Formula  Case  Method  Remark  Result
tetragonal PbTiO3(001) thin film (space group P4mm) with platinum (001) top and bottom electrodes shorted together  17 cation planes thick, ending in TiO2, fcc Pt strained to fit the film, abrupt single-domain model, with Al in place of all the outermost cations at its top interface, polarized toward the top interface  RPBE on r2SCAN+rVV10 geometries  not checked against measurements; carriers spilled into the film in r2SCAN+rVV10, so barriers and fields reflect a pinned band edge, not the interface  E⊥ in the film (normal to the film plane, negative if opposing P) -2.5 MV/cm
TiN(111)/t-ZrO2(100)/TiN(111) capacitor (P42/nmc film, N-terminated electrodes) under short-circuit boundary conditions  8 cation planes thick, clamped to the polar phase's lattice, pseudocubic indices, fourfold axis in the plane along the polar phase's long axis, rock-salt TiN strained to fit the film, abrupt single-domain model  PBEsol on r2SCAN+rVV10 geometries  not checked against measurements; an electrode reconstructed  magnitude of the normal component of the electric field within the film 0.1 MV/cm
tetragonal PbZr0.5Ti0.5O3(001) thin film (space group P4mm) with rhodium (001) top and bottom electrodes shorted together  17 cation planes thick, ending in PbO, ordered alloy, fcc Rh strained to fit the film, single domain  PBEsol on r2SCAN+rVV10 geometries  not checked against measurements; the electrode is strained by up to 6.0%; an interface reacted  E⊥ in the film (normal to the film plane, negative if opposing P) 0.1 MV/cm
short-circuited W(110)/HfO2(001)/W(110) capacitor with a polar Pca2_1 film  8 cation planes thick, bcc W strained to fit the film, abrupt single-domain model, polarization counted from cubic fluorite, with 1/2 O removed for each outermost cation at its top interface, polarized toward the top interface  LDA on r2SCAN+rVV10 geometries  not checked against measurements  E⊥ in the film (normal to the film plane, negative if opposing P) -1.2 MV/cm
tetragonal PbTiO3(001) thin film (space group P4mm) with copper (001) top and bottom electrodes shorted together  17 cation planes thick, ending in TiO2, fcc Cu strained to fit the film, abrupt single-domain model  LDA on r2SCAN+rVV10 geometries  not checked against measurements; the electrode is strained by up to 8.7%; carriers spilled into the film in r2SCAN+rVV10, so barriers and fields reflect a pinned band edge, not the interface  E⊥ in the film (normal to the film plane, negative if opposing P) -2.7 MV/cm
short-circuited W(110)/Hf0.5Zr0.5O2(001)/W(110) capacitor with a polar Pca2_1 film  8 cation planes thick, ordered alloy, bcc W strained to fit the film, abrupt single-domain model, polarization counted from cubic fluorite, with 1/6 O removed for each outermost cation at its top interface, polarized toward the top interface  RPBE on r2SCAN+rVV10 geometries  not checked against measurements  E⊥ in the film (normal to the film plane, negative if opposing P) 1.8 MV/cm
capacitor at V = 0 (film: wurtzite Al0.67Sc0.33N (0001), both electrodes: TiN (111) with Ti termination)  8 cation planes thick, ordered alloy with zigzag chains of the rarer cation, rock-salt TiN strained to fit the film, single domain, with Mg in place of all the outermost cations at its top interface, polarized away from the top interface  PBEsol on r2SCAN+rVV10 geometries  not checked against measurements; the electrode is strained by up to 5.6%  E⊥ in the film (normal to the film plane, negative if opposing P) 0.5 MV/cm
tetragonal KNbO3(001) thin film (space group P4mm) with gold (001) top and bottom electrodes shorted together  16 cation planes thick, ending in NbO2 below and KO above, fcc Au strained to fit the film, abrupt single-domain model, polarized toward the top interface  TASK on r2SCAN+rVV10 geometries  not checked against measurements; sensitive to the k-mesh; a band edge is near the Fermi level in r2SCAN+rVV10, so carriers may spill into the film  E⊥ in the film (normal to the film plane, negative if opposing P) 4.3 MV/cm
short-circuited Mo(110)/Hf0.5Zr0.5O2(001)/Mo(110) capacitor with a polar Pca2_1 film  8 cation planes thick, ordered alloy, bcc Mo strained to fit the film, abrupt single-domain model, polarization counted from cubic fluorite, with Mo in place of all the outermost cations and 1 O added for each outermost cation at its top interface, polarized away from the top interface  PBEsol on r2SCAN+rVV10 geometries  not checked against measurements; sensitive to spin; the film became distorted at an interface  E⊥ in the film (normal to the film plane, negative if opposing P) -6.5 MV/cm
short-circuited TaC(111)/ZrO2(001)/TaC(111) capacitor with a polar Pca2_1 film and Ta-terminated electrodes  8 cation planes thick, rock-salt TaC strained to fit the film, abrupt single-domain model, polarization counted from cubic fluorite  RPBE on r2SCAN+rVV10 geometries  not checked against measurements  E⊥ in the film (normal to the film plane, negative if opposing P) 4.3 MV/cm
polar Pca2_1 Hf0.5Zr0.5O2(001) slab between two ZrN(110) electrodes held at the same potential  8 cation planes thick, ordered alloy, rock-salt ZrN strained to fit the film, abrupt single-domain model, polarization counted from cubic fluorite  RPBE on r2SCAN+rVV10 geometries  not checked against measurements; the electrode is strained by up to 6.4%; an electrode reconstructed  E⊥ in the film (normal to the film plane, negative if opposing P) -1.3 MV/cm
a shorted capacitor of wurtzite AlN (0001) between Ti-ended TiN(111) electrodes  8 cation planes thick, rock-salt TiN strained to fit the film, abrupt single-domain model, with 2/3 N added for each outermost cation at its top interface, polarized away from the top interface  PBEsol on r2SCAN+rVV10 geometries  not checked against measurements; an electrode reconstructed  E⊥ in the film (normal to the film plane, negative if opposing P) -3.3 MV/cm
shorted MIM structure with VN(001) plates and a (001)-oriented P4mm KNbO3 insulator  17 cation planes thick, ending in KO, rock-salt VN strained to fit the film, started as one domain, polarity named as it started  RPBE on r2SCAN+rVV10 geometries  not checked against measurements; the film split into two opposed domains, so its polarization and field are only means; carriers spilled into the film in r2SCAN+rVV10, so barriers and fields reflect a pinned band edge, not the interface; rough, as the potential in the film isn't linear  E⊥ in the film (normal to the film plane, negative if opposing P) -0.1 MV/cm
w-Al0.67Sc0.33N(0001) capacitor (Pd(001) electrodes, shorted, V = 0)  8 cation planes thick, ordered alloy with zigzag chains of the rarer cation, fcc Pd strained to fit the film, abrupt single-domain model  LDA on r2SCAN+rVV10 geometries  not checked against measurements; the electrode is strained by up to 6.7%; an electrode reconstructed  E⊥ in the film (normal to the film plane, negative if opposing P) -2.9 MV/cm
tetragonal PbZr0.5Ti0.5O3(001) thin film (space group P4mm) with chromium (001) top and bottom electrodes shorted together  16 cation planes thick, ending in (Zr,Ti)O2 below and PbO above, ordered alloy, bcc Cr strained to fit the film, abrupt single-domain model, polarized toward the top interface  PBEsol on r2SCAN+rVV10 geometries  not checked against measurements; sensitive to spin; a band edge may be pinned at the Fermi level  E⊥ in the film (normal to the film plane, negative if opposing P) -0.4 MV/cm
a shorted capacitor of polar (Pca21) Hf0.5Zr0.5O2 (001) between VN(110) electrodes  8 cation planes thick, ordered alloy, rock-salt VN strained to fit the film, single domain, polarization counted from cubic fluorite  r2SCAN+rVV10  not checked against measurements; the electrode is strained by up to 6.4%; an electrode reconstructed; an interface reacted  E⊥ in the film (normal to the film plane, negative if opposing P) -0.8 MV/cm